YPdAs, thin film exposing the (100) face, ~14 Å thick, indexed on the ordered crystal's axes, outermost Y replaced by Sc | DFT (r2SCAN) | workfunction: 2.5 eV
Sn6GeSi3 (R3m), neutral Sn-on-Si antisite (next to 1 Ge and 3 Si), 30-atom cell, from the pure elements | PET-OMat-S (machine-learned potential) | energy of formation: -0.6 eV
Pd$_{3}$Cu$_{2}$In (Cmmm) | DFT-PBEsol | V/N: 14 A^3/atom
TiZn$_{3}$ (P6$_{3}$/mmc), (0001)-oriented surface, slab thickness = 6.4 Å | MS0 (remark: doubtful: it includes the strain energy of another functional's geometry) | surface energy σ: 1.6 J m⁻²
SiP (P$\bar{3}$m1), neutral interstitial Si, supercell of 36 atoms, under phosphorus-rich conditions | r2SCAN+D3(BJ) | energy of formation: 3.3 eV
CaCd$_{3}$O$_{4}$ (P4/mmm) | DFT (r2SCAN) | electronic DOS in a window of about ±0.4 eV centered on the Fermi energy: 0.034 states/eV per atom
Ti$_{4}$SiC$_{2}$Sb (P$\bar{6}$m2), (11$\bar{2}$0)-oriented surface, slab thickness = 4.7 Å | DFT-PBEsol | surface energy σ: 2.2 J m⁻²
Mg2FeO4 (I41/amd), neutral N interstitial, 28-atom cell, from the pure elements | DFT (LDA) (remark: doubtful: it includes the strain energy of another functional's geometry) | energy of formation: 1.6 eV
NiAlGe (F$\bar{4}$3m) | hybrid DFT (HSE06) | electronic DOS in a window of about ±0.2 eV centered on the Fermi energy: 0.270 states/eV per atom | mean Fermi velocity ⟨v$_{F}$⟩: 11.19 10⁵ m/s
PdNi2InSb (P3m1), (11-20) surface, 6.3 Å film | HSE12s | workfunction: 4.6 eV
Fe$_{4}$CoAl$_{2}$ (R$\bar{3}$m), Hg dopant on an Al site, site fraction 1/8 | DFT-PBEsol | cell length a: 4.015 Å | length of lattice vector c: 17.43 Å | doped-site bond distance d$_{avg}$, averaged over the 14 nearest neighbours: 2.698 Å | atomic volume change ΔΩ/Ω$_{0}$: 3.440 %
Ni4Zn (I4/m), (110) surface, 7.8 Å film | DFT (r2SCAN) (remark: doubtful) | surface energy σ: 2.6 J m⁻²
PuOF (P4/nmm), (100)-oriented surface, slab thickness = 5.9 Å | DFT (r2SCAN) | magnetization M: 1.7 Bohr magnetons per atom
Nb$_{6}$WRh (I4/mmm), (100)-oriented surface, slab thickness = 4.6 Å | DFT-PBEsol | surface energy σ: 2.6 J m⁻²
Cs$_{2}$CuMnI$_{3}$Cl$_{3}$ (Fmm2) | r2SCAN+rVV10 | electron effective mass: 0.78 m0
V$_{2}$GaC (R$\bar{3}$m), (11$\bar{2}$0)-oriented surface, slab thickness = 8.7 Å | DFT-PBEsol | surface energy σ: 2.8 J m⁻²